Calculated properties

r2SCAN+rVV10 predicts that an isolated sheet of Mo2ReS3Se3 (remark: doubtful) has an electron work function of 4.22 eV. DFT (r2SCAN) gives a sheet of LuNbS6 an electron work function of 6.12 eV. DFT (PBE) gives an isolated sheet of WNBr (remark: doubtful) an electron work function of 5.19 eV. revPBE predicts that an isolated sheet of NbMoSe4 (+0.75% in-plane biaxial strain) has an electron work function of 5.42 eV. DFT (r2SCAN) predicts that a sheet of TiSSe has an electron work function of 5.61 eV. hybrid DFT (HSE06) predicts that a sheet of C (+2% uniaxial strain in its plane, at right angles to a shortest lattice vector) (remark: doubtful) has an electron work function of 4.35 eV. DFT (r2SCAN) gives an isolated sheet of ReWS3Se (remark: doubtful) an electron work function of 4.55 eV. DFT (PBEsol) predicts that a sheet of CuI2 has an electron work function of 5.67 eV. DFT (PBEsol) gives a sheet of WReSe4 (on the lattice of WReS4) an electron work function of 4.11 eV. DFT (PBE) predicts that an isolated sheet of iron(II) chromate (FeCrO4) (-1.5% in-plane uniaxial strain perpendicular to the shortest lattice vector) has an electron work function of 7.03 eV. DFT (PBEsol) gives a sheet of NbWTe4 (+2% uniaxial strain along a shortest lattice vector) an electron work function of 5.05 eV. revPBE gives an isolated sheet of HfSeTe (remark: doubtful) an electron work function of 4.51 eV. DFT-LDA predicts that an isolated sheet of KGaSSe (remark: doubtful) has an electron work function of 6.05 eV. optB88-vdW predicts that an isolated sheet of PtSSe (remark: doubtful) has an electron work function of 4.97 eV. DFT (PBEsol) predicts that an isolated sheet of iron selenide (FeSe) (with the lattice vectors of FeTe) (remark: doubtful: the cells may be in different spin or electronic states, so their differences needn't come from the stated change) has an electron work function of 4.31 eV. DFT (PBEsol) predicts that an isolated sheet of lanthanum tritelluride (LaTe3) (+1% in-plane biaxial strain) has an electron work function of 5.27 eV. revPBE gives a sheet of In2Te3 (+2.25% biaxial strain in its plane) an electron work function of 5.17 eV. hybrid DFT (HSE06) predicts that an isolated sheet of HfVSe4 (+1% in-plane biaxial strain) (remark: doubtful: this k-mesh is coarse for a metal) has an electron work function of 5.93 eV. DFT (PBEsol) predicts that an isolated sheet of AsVSe4 (remark: doubtful) has an electron work function of 5.21 eV. PBE+D3(BJ) gives an isolated sheet of Mo2V2Se3Te5 (remark: doubtful) an electron work function of 4.68 eV. DFT (PBE) predicts that an isolated sheet of Sb2TaNbS8 (+0.5% in-plane biaxial strain) has an electron work function of 5.58 eV. WC predicts that a sheet of TiSnSe4 has an electron work function of 5.75 eV. DFT (PBE) gives an isolated sheet of tungsten ditelluride (WTe2) (+3% in-plane uniaxial strain perpendicular to the shortest lattice vector) an electron work function of 4.27 eV. DFT (PBE) predicts that an isolated sheet of ReMoS2Se2 (+1.5% in-plane biaxial strain) (remark: doubtful) has an electron work function of 4.05 eV. HSEsol gives an isolated sheet of HfWS2Se2 (with the lattice vectors of HfZrS2Se2) (remark: doubtful: this k-mesh is coarse for a metal) an electron work function of 5.31 eV. DFT (PBE) gives an isolated sheet of VSnS4 an electron work function of 6.01 eV. DFT (r2SCAN) predicts that an isolated sheet of tantalum disulfide (TaS2) has an electron work function of 5.07 eV. DFT (PBE) predicts that an isolated sheet of MoReS3Se (-1% in-plane biaxial strain) (remark: doubtful) has an electron work function of 4.19 eV. DFT (r2SCAN) gives an isolated sheet of hafnium tritelluride (HfTe3) (remark: doubtful: the k-mesh, or the interpolation on it, may be too coarse) an electron work function of 5.27 eV. DFT (PBEsol) gives an isolated sheet of Mn2FeO6 (remark: not the ground state) an electron work function of 7.16 eV. DFT (r2SCAN) gives an isolated sheet of WVS4 (+2.4% in-plane biaxial strain) an electron work function of 6.07 eV. DFT (PBE) predicts that a sheet of ZrSnSSe3 (remark: doubtful) has an electron work function of 5.86 eV.